DFT results

DFT-r2SCAN predicts that ThRhGa (P-62m) has an energy of formation of -0.95 eV per atom. DFT-r2SCAN gives Sc5GeS4 (I4/m, tetragonal) a root-mean-square Fermi velocity of 6.05 10⁵ m/s, a plasma frequency along a of 4.48 eV, a plasma frequency along b of 4.48 eV and a plasma frequency along c of 5.14 eV. r²SCAN, from the Fermi surface gives Ru5Ta (P-62m, hexagonal) a mean plasma frequency of 4.93 eV. DFT-r2SCAN predicts that ZnRh4Si2 (C2/m, monoclinic) has a shear modulus of 30 GPa and a Young's modulus of 84 GPa.